First-principles data

According to DFT (PBEsol), CoRu₃Pd₄Si₄ (I-42m) has a magnetic moment per atom of 0.10 μB per atom. At the DFT (r2SCAN) level, RbCaSbI₆ (P312) (ε_biax = +1.5% in the (0001) plane, all other strains zero) (remark: without LO-TO splitting) shows a highest Γ-point phonon frequency of 178 cm^-1. According to PET-MAD-S 1.6 (machine-learned potential), CaMg5As4 (P-3m1) has a formation enthalpy of -0.95 eV/atom. At the hybrid DFT (HSE06) level, Li₃AuCl₄ (R3m) shows a volume per atom of 21.9 Å³ per atom. At the hybrid DFT (HSE06) level, AlInSbBi (Pmm2) (-2.4% (010) biaxial strain) shows a calculated direct gap Eg,dir of 0.245 eV. At the PET-OMAD-S (machine-learned potential) level, TiIrRhGa (I-4m2) shows a modulus of rigidity (Hill average) of 94.39 GPa, a polycrystalline Young's modulus (Hill) of 247.2 GPa, an elastic stiffness c11 of 314.6 GPa, an elastic stiffness c12 of 160.4 GPa, an elastic stiffness c13 of 175.9 GPa and an elastic stiffness c33 of 290.1 GPa. At the PET-OMat-S (machine-learned potential) level, ScRh₂PtB (P4/mmm) shows a modulus of rigidity (Hill average) of 77.47 GPa, a polycrystalline Young's modulus (Hill) of 205.2 GPa, an elastic stiffness c11 of 333.2 GPa, an elastic stiffness c12 of 127.5 GPa, an elastic stiffness c13 of 114.7 GPa and an elastic stiffness c33 of 377.4 GPa. According to vdW-DF-cx, Ir₂InPb (P4/mmm) (remark: without LO-TO splitting) has a highest Γ-point phonon frequency of 186 cm^-1.